Simulation summary

Formula  Space group  Case  Method  Remark  Result
baddeleyite-type hafnium oxide  -  complex of tungsten on the hafnium site and barium on the hafnium site (W_Hf–Ba_Hf), charge +1, spin 1/2, about C1 symmetry, nucleus: W with 7 O at 1.79 to 2.25 Å, part of the defect, 4.68 Å from the atom with the most spin  DD-PBE0 on HSE06 geometries  transition-metal guests' couplings missed their lab check; a lower, rearranged state exists; the PAW potential made test molecules' isotropic parts too large; the isotropic part lacks core polarization  isotropic ¹⁸³W hyperfine coupling a -0.20 MHz
ZnO (wurtzite), Co content 8.33% of cation sites  -  stress-free, one quasi-random Zn44Co4O48 cell, uniform polarization reversal through the layered hexagonal structure  PBEsol  not checked against measurements; a structure has almost no gap, so the k-mesh may be too coarse  switching barrier 121.4 meV per formula unit; energy of the reversed state relative to the start, with the dopants left in place -0.1 meV per formula unit
indium phosphide (InP)  -  complex of an indium monovacancy and silicon on the indium site (V_In–Si_In), charge -1, C1 symmetry, local vibrational mode: the 6th highest of 7, in a phonon gap  r2SCAN  its lab check passed, but had no case like this; a nearby empty level may soften the modes too much  harmonic wavenumber 209 cm-1; harmonic wavenumber (³⁰Si in place of ²⁸Si at the defect's Si) 207 cm-1
clean anatase TiO₂(101)  -  surface O atom (bonded to 3 Ti, and to Si of the adsorbate; 0.3 Å below the adsorbate-free surface's top heavy atom) beside intact adsorbed SiF4, coverage 0.86 per nm²  r²SCAN ΔSCF on r²SCAN+rVV10 geometries  its lab check passed, but had no case like this; at best metastable, as a reacted form is lower  core-level O 1s binding energy (from the vacuum level of the adsorbate-free surface, calibrated to one measured line) 537.12 eV; core-level O 1s binding-energy shift (relative to the substrate's own line) 1.53 eV; initial-state part of the O 1s shift (relative to the substrate's own line) 0.61 eV; final-state (screening) part of the O 1s shift (relative to the substrate's own line) 0.92 eV
α-Al₂O₃(11̄02) after hydroxylation, with 4.1 OH/nm² in terminal and 4.1 OH/nm² in bridging positions  -  surface Al atom (bonded to 5 O, and to O of the adsorbate; 1.7 Å below the adsorbate-free surface's top heavy atom) beside intact adsorbed acetic acid, coverage 0.82 per nm²  PBEsol ΔSCF on r²SCAN+rVV10 geometries  a bond of the surface opens  core-level Al 2p3/2 binding-energy shift (relative to the substrate's own line) -0.03 eV
t-phase ZrO₂ (P42/nmc) with 6.25% Er (cation-site basis) and 1.56% compensating O vacancies (O-site basis)  -  clamped to the polar phase's (111) plane at 0% biaxial strain, in its own lowest orientation, one quasi-random Zr30Er2O63 cell  PBEsol  the same calculation in r2SCAN+rVV10 missed its lab check  energy relative to the polar Pca21 film 0.8 meV per formula unit
iridium (Ir)  Fm3̄m, No. 225  cleavage fracture along a (111) sheet of H_i defects, 5.21 H per nm² or 1 per 3 primitive cells of the plane, neutral cell, cut between atomic planes 2.22 Å apart  r²SCAN+rVV10 on r²SCAN geometries  -  change in the relaxed work of separation per H atom (its segregation energy from the crystal to the new surface, negative if it embrittles) -1.62 eV; relative change in the relaxed work of separation (from the pure crystal's) -22.8 %
AlBr₂ at Al-terminated ZrAl₃(110) (D0₂₃ phase)  -  -  r²SCAN+rVV10//rev-vdW-DF2  the same calculation in rev-vdW-DF2 missed its lab check  formation energy (against Al(s), HBr(g) and H2(g)) -3.67 eV
amorphous multicomponent oxide with In, Ga and Zn cations in a mole ratio of 1:1:2  -  In atom (with a share of the trapped electrons; neighbours O at 2.12, 2.18 and 2.50 Å; nearest metal Zn at 2.68 Å; 3.03 Å from the defect) at an O vacancy holding one H (charge -1; as H on metal; the missing O was bonded to 2 In and 2 Zn; nearest metals Zn at 1.9 Å, In at 2.1 Å, Zn at 2.7 Å, In at 3.0 Å and Ga at 3.2 Å)  LAK on r²SCAN geometries  such values missed their lab check, which had only other elements; a learned potential made the glass; metals trap two of the electrons, and in HSE06 such forms are almost never as stable as charge +1  quadrupole coupling C_Q of ¹¹⁵In 413 MHz; field-gradient asymmetry η 0.87
luzonite Ga₀.₇₅Al₀.₂₅As  P4̄3m, No. 215  tin on the arsenic site (Sn_As), an ordered alloy  HSE06  not checked against measurements  zero phonon line (electron capture at charge 0) 1.27 eV
ordered Hf₀.₅Zr₀.₅O₂  Pc, No. 7  complex of lanthanum on the hafnium site and aluminum on the zirconium site (La_Hf–Al_Zr), polar orthorhombic phase, Hf and Zr in alternate (001) planes, charge -1, spin 1/2, about C1 symmetry, nucleus: Al with 5 O at 1.84 to 1.99 Å, part of the defect, 1.88 Å from the atom with the most spin  HSE06  this charge is never the stable one; the isotropic part lacks core polarization  isotropic ²⁷Al hyperfine coupling a -10.3 MHz; axial ²⁷Al hyperfine coupling b (A∥ = a + 2b) 0.98 MHz
WC  P-6m2  B migration by the interstitial mechanism, on the way B takes a site of C and pushes that atom out, in the fastest direction, within the (001) plane, under 1 bar each of B2H6 and H2, as if the solution stayed dilute and no compound formed  PBEsol + harmonic transition-state theory on rescaled r²SCAN geometries and vibrations  not checked against measurements; a lower path may have been missed; beyond the dilute limit, so only a formal value  log10 of the permeability in atoms/(m s) (400 °C) -9.4; log10 of the permeability in atoms/(m s) (800 °C) 4.5